DFT results

- K5RbCl6 in C2/m, no. 12, biaxial ε∥ = +1.5%, (100) plane: PBE+D3 calculated band gap 4.86 eV
- FeCo in P21/m, no. 11: LDA net moment 2.22 μB per atom [observed: FeCo (phase not stated): saturation moment per atom = 2.4 μB (293 K)]